Task: estimate the Stillinger-Weber (force field) result for Zn4SeS3 (P-43m).
Answer: ZnSe–ZnS mixing energy (F-43m endmembers as reference) 11.78 meV per atom